[DFT (PBEsol)] Mo-Sn compound Mo3Sn, (0001) surface slab, about 9 Å thick, with Si for the outermost Sn: density of states within about 0.2 eV of the Fermi level = 0.519 states/eV per atom
[DFT (PBE)] Ni-Au-In compound Ni2AuIn2 [P3m1, no. 156], (11-20) surface, 6.4 Å film: density of states within about 0.2 eV of the Fermi level = 0.598 states/eV per atom
[DFT (PBE)] Mo-Co-Ni compound Mo2CoNi [Pmmm, no. 47]: density of states within about 0.2 eV of the Fermi level = 0.849 states/eV per atom, mean Fermi velocity = 3.437 10⁵ m/s
[DFT (PBE)] HfTiSi2 [P21/m], (010) surface, 7.4 Å film: density of states within about 0.2 eV of the Fermi level = 0.612 states/eV per atom
[DFT (PBE)] L12 TiPd3 [Pm-3m, no. 221], (111) surface, 6.7 Å film: density of states within about 0.2 eV of the Fermi level = 0.469 states/eV per atom
[DFT (PBE)] rutile WO2 [P42/mnm, no. 136]: density of states within about 0.2 eV of the Fermi level = 0.304 states/eV per atom
[DFT (PBEsol)] CdIn2, (001) film, about 8 Å thick ({111} on the underlying cubic axes), with Ga for the outermost In (remark: doubtful: the k-mesh, or the interpolation on it, may be too coarse): density of states within about 0.2 eV of the Fermi level = 0.727 states/eV per atom
[rev-vdW-DF2] ordered Zr0.5Ti0.5Si [Pmn21, no. 31]: density of states within about 0.2 eV of the Fermi level = 0.284 states/eV per atom
[RPBE] η-AuSn4 [Ccce, no. 68], (001) surface, 13.0 Å film: density of states within about 0.2 eV of the Fermi level = 0.467 states/eV per atom
[DFT (PBEsol)] AuCdSn8 [C222], (010) surface, 11.8 Å film (remark: doubtful): density of states within about 0.2 eV of the Fermi level = 0.422 states/eV per atom
[DFT (PBE)] titanium ruthenium silicide TiRuSi, (001) surface slab, about 7 Å thick (on the ordered crystal's own axes), with Pt for the outermost Si: density of states within about 0.2 eV of the Fermi level = 0.692 states/eV per atom
[optB88-vdW] Fe-Ni compound FeNi2 [P2/m, no. 10]: density of states within about 0.2 eV of the Fermi level = 0.892 states/eV per atom, spin polarisation near the Fermi level = -63.82 %, largest spin moment on one atom = 2.634 μB
[DFT (PBEsol)] ruthenium cobalt silicide RuCoSi2 [P21, no. 4]: density of states within about 0.2 eV of the Fermi level = 0.562 states/eV per atom, spin polarisation near the Fermi level = -13.85 %, largest spin moment on one atom = 0.603 μB
[WC] gold copper antimonide AuCuSb [Pmm2, no. 25], (010) surface, 10.5 Å film: density of states within about 0.2 eV of the Fermi level = 0.361 states/eV per atom
[PBEsol+D3(BJ)] LiBC5 [Amm2, no. 38]: density of states within about 0.2 eV of the Fermi level = 0.022 states/eV per atom
[DFT (LDA)] MoRu [P-6m2], (11-20) surface, 4.1 Å film: density of states within about 0.2 eV of the Fermi level = 1.352 states/eV per atom